Computed values

crystal & space group & case & functional & remark & result \\
\hline
(100)-oriented Ba2HIO surface & C2/m, monoclinic & t_film = 12.2 Å & DFT-PBEsol & - & electron affinity (EA) 1.4 eV \\
(001)-oriented O6TaTi2 surface & P4_2/mnm, tetragonal & t_film = 4.5 Å & DFT-HSE06 & - & largest local magnetic moment (spin contribution) 0.369 Bohr magnetons \\
(110)-oriented Au2Yb surface & I4/mmm, tetragonal & t_film = 10.3 Å & DFT-PBEsol & doubtful & density of states within about 0.2 eV of the Fermi energy 5.015 states/eV per atom \\
monoclinic O3W & P2_1/c, monoclinic & Lu_W (site 2 of 2), substitution level 1/8 & DFT-PBEsol & - & total magnetization of the cell 3 Bohr magnetons; largest local magnetic moment (spin contribution) 0.400 Bohr magnetons \\
Pt9SnZr2 & P4/mmm, tetragonal & Sn_Pt^{0} (site 2 of 4), 24-atom supercell, elemental reference states & optB88-vdW & doubtful: it includes the strain energy of another functional's geometry & formation energy E_f 3.3 eV \\
C3NbTi5 & C2/m, monoclinic & - & MS0 & - & density of states within about 0.4 eV of the Fermi energy 0.559 states/eV per atom \\
Ag6Mn6Na6STe11 & P31m, trigonal & - & DFT-HSE06 & not the ground state & calculated maximum bandgap in the neighbourhood of the Fermi energy 1.202 eV; calculated energy separation between the highest filled and lowest empty states 1.202 eV; largest local magnetic moment (spin contribution) 4.644 Bohr magnetons \\
Au2In3PdSn & P-1, triclinic & - & DFT-PBEsol & - & theoretical density 10.50 g/cm³; mean NN distance 2.728 Å; a-axis length 7.005 Å; lattice constant b 7.078 Å; c 7.628 Å; average distance from Sn to its 5 nearest neighbors 2.802 Å \\
CClLaN2 & P2_1/m, monoclinic & - & DFT-r2SCAN & - & E_form -1.5 eV per atom \\
GeMn2 & P-62m, hexagonal & - & DFT-PBEsol & - & shear sound speed (polycrystalline) 2.863 km s⁻¹; θ_D from elastic constants 403.2 K \\
GdInPd2 & Fm-3m, cubic & - & DFT-r2SCAN & - & calculated energy gap 0.0 eV \\
(100)-oriented ordered Cd0.5Hg0.5S0.5Se0.5 surface & Pmn2_1, orthorhombic & t_film = 10.6 Å & DFT-PBEsol & - & E_vac − E_VBM 5.7 eV \\
(100)-oriented AgHfZr surface & P4/nmm, tetragonal & t_film = 4.6 Å & DFT-HSE06 & - & density of states within about 0.2 eV of the Fermi energy 0.957 states/eV per atom \\
Ga6HfTi5 & Immm, orthorhombic & - & DFT-r2SCAN & - & density of states within about 0.4 eV of the Fermi energy 0.644 states/eV per atom \\
rock-salt TaC & Fm-3m & Y substituting for Ta, 1 in 16 & MACE-MPA-0 (machine-learned potential) & - & substitution energy E_sub 0.6 eV \\
(10-10)-oriented CdO3Sr2 surface & P-3m1, trigonal & t_film = 12.3 Å & DFT-r2SCAN & - & calculated minimum direct energy gap 1.872 eV \\
MgRuRhSi & F-43m & - & DFT-PBEsol & - & average volume per atom 13 A^3/atom \\
LiTlPb2O6 & R3 & Sc substituting for Pb (site 2 of 2), 1 in 8 & DFT-PBEsol & - & substitution energy E_sub -4.9 eV \\
Ag2In3Sn3 & C222, orthorhombic & - & DFT-r2SCAN & - & calculated energy gap 0.0 eV \\
CrN6Ta2W3 & C2/m, monoclinic & - & PET-OMat-S (machine-learned potential) & - & average volume per atom 10 A^3/atom \\
SrPuO4 & R-3m & - & DFT-r2SCAN & doubtful: the cells may be in different spin or electronic states, so their differences needn't come from the stated change & density of states within about 0.4 eV of the Fermi energy 0.294 states/eV per atom; largest local magnetic moment (spin contribution) 2.237 Bohr magnetons \\
ordered In1.5Al0.5NAs & Pm, monoclinic & - & optB88-vdW & - & density of states within about 0.4 eV of the Fermi energy 0.075 states/eV per atom \\
AgNbZr2 & - & (110) thin film, around 7 angstroms thick, outermost silver swapped out for gold & DFT (LDA) & - & electron work function 3.9 eV \\
(001)-oriented Al3CuRu2 surface & Pmma, orthorhombic & t_film = 12.6 Å & DFT (LDA) & - & electron work function 4.8 eV \\
(100)-oriented Na2O4U surface & Pbam, orthorhombic & t_film = 14.2 Å & DFT-PBEsol & - & calculated minimum direct energy gap 1.657 eV \\
IrSn & P-3m1, trigonal & Si_Sn, substitution level 1/18 & DFT-HSE06 & doubtful: it includes the strain energy of another functional's geometry & substitution energy E_sub -0.9 eV \\
N2OZr2 & I4/mmm, tetragonal & - & DFT-r2SCAN & doubtful & conduction-band effective mass 0.37 m_0 \\
L12 FePd3 & - & Mo_Fe, substitution level 1/8 & DFT-r2SCAN & doubtful & total magnetization of the cell 32.69 Bohr magnetons \\
RuSiY & P4/nmm, tetragonal & - & DFT-PBEsol & - & density of states within about 0.4 eV of the Fermi energy 0.671 states/eV per atom \\
P3SSc8Te3 & R-3m, rhombohedral & V_P^{0}, 30-atom host supercell & r²SCAN+rVV10 & - & density of states within about 0.4 eV of the Fermi energy 0.524 states/eV per atom \\
Al5HfNi & P4/mmm, tetragonal & Ni_i^{0}, 28-atom host supercell & vdW-DF2 & - & density of states within about 0.4 eV of the Fermi energy 0.376 states/eV per atom \\
Fr2PdBr6 & Fm-3m & neutral Fr vacancy, 36-atom cell & SCAN+rVV10 & - & largest local magnetic moment (spin contribution) 0.038 Bohr magnetons \\